## Pd2Zn3Al2 in C2/m
r2SCAN results
permittivity at 633 nm (ε1): -5.9
permittivity at 633 nm (ε2): 22